Experimentally, SrRuO3 (orthorhombic, Pnma) has a density of 6.484 g/cm³. According to PBE, tetragonal SrRuO₃ (space group I4/mcm) has a crystal density of 6.343 g/cm^3, a mean nearest-neighbor separation of 2.113 Å, an a of 5.553 Å, a c-axis lattice parameter of 8.037 Å and a mean bond length between the Ru site and its 6 nearest neighbours of 2.002 Å.
In experiments on unstrained SiC (beta, F-43m), the density is 3.15 g/cm³ (single crystal, whisker, from specific gravity). According to r2SCAN, β-SiC (uniaxial strain ∥ [001]: +2%) has a crystal density of 3.190 g/cm^3, a mean nearest-neighbor separation of 1.893 Å, a distance from silicon to the closest atom in its first coordination shell of 1.893 Å, a largest Si–ligand distance in the first coordination shell of 1.893 Å and a mean transverse normal strain of -0.460 %.
According to PBEsol, tetragonal ordered In₀.₅Al₀.₅N (space group P4/mmm) has a crystal density of 6.597 g/cm^3, a mean nearest-neighbor separation of 2.202 Å, an a of 3.115 Å, a c-axis lattice parameter of 4.406 Å and a mean bond length between the In site and its 6 nearest neighbours of 2.203 Å.
At the PBEsol level, KNCO (space group R3m) shows a crystal density of 1.707 g/cm^3, a mean nearest-neighbor separation of 1.599 Å, an a of 4.142 Å, a c-axis lattice parameter of 15.93 Å and a mean bond length between the K site and its 6 nearest neighbours of 2.793 Å.
In the lab, CuGaS2 (chalcopyrite, I-42d) shows a density of 4.35 g/cm³. At the PBE level, CuPt-ordered CuGaS₂ shows a crystal density of 4.163 g/cm^3, a mean nearest-neighbor separation of 2.288 Å, an a of 3.834 Å and a c-axis lattice parameter of 18.55 Å.
At the PBEsol level, tetragonal Hg1 O2 Se1 Zr1 (space group P4/mmm) shows a crystal density of 7.267 g/cm^3, a mean nearest-neighbor separation of 2.337 Å, an a of 4.010 Å, a c-axis lattice parameter of 5.723 Å and a mean bond length between the Hg site and its 4 nearest neighbours of 2.836 Å.
As measured, Al1 Sb1 (zincblende, F-43m) has a density of 4.23 g/cm³. At the PBEsol level, monoclinic Al1 Sb1 (space group Cm) (relaxed from the Cm phase) shows a crystal density of 5.356 g/cm^3, a mean nearest-neighbor separation of 2.835 Å, an a of 20.50 Å, a lattice parameter b of 3.908 Å, a c-axis lattice parameter of 5.807 Å and a lattice parameter β (conventional cell) of 97.49 degrees.
In the lab, ZnS (P63mc) shows a = 3.814, c = 12.46 Å (4H). In the lab, ZnS (phase not stated) shows a density of 3.98 g/cm³ (298 K). According to r2SCAN, 4H-ZnS (space group P63mc) (started as P63mc (form 2)) has a crystal density of 4.137 g/cm^3, a mean nearest-neighbor separation of 2.333 Å, an a of 3.808 Å, a c-axis lattice parameter of 12.46 Å and a min. NN distance for Zn of 2.332 Å.
According to PBEsol, AuAg (space group P63/mmc) has a crystal density of 12.62 g/cm^3, a mean nearest-neighbor separation of 2.728 Å, an a of 4.133 Å, a c-axis lattice parameter of 5.422 Å and a mean bond length between the Ag site and its 6 nearest neighbours of 2.744 Å.
According to PBEsol, orthorhombic Pd1 Pt1 Si1 Sn1 (space group Pmc2₁) has a crystal density of 10.85 g/cm^3, a mean nearest-neighbor separation of 2.461 Å, an a of 3.719 Å, a lattice parameter b of 6.394 Å, a c-axis lattice parameter of 5.771 Å and a mean bond length between the Sn site and its 8 nearest neighbours of 2.795 Å.
At the PBE level, cubic ordered Ca₀.₂₅Sr₀.₇₅ (space group Pm3̄m) shows a crystal density of 2.445 g/cm^3, a mean nearest-neighbor separation of 4.174 Å, an a of 5.903 Å and a mean bond length between the Sr site and its 12 nearest neighbours of 4.174 Å.
Measurements on unstrained KZnF3 (perovskite, Pm-3m) find a density of 4.02 g/cm³. At the PBEsol level, cubic KZnF₃ (uniaxial strain ∥ [001]: +2%) shows a crystal density of 3.975 g/cm^3, a mean nearest-neighbor separation of 2.196 Å, a distance from fluorine to the closest atom in its first coordination shell of 2.018 Å, a largest F–ligand distance in the first coordination shell of 2.070 Å and a mean transverse normal strain of -0.522 %.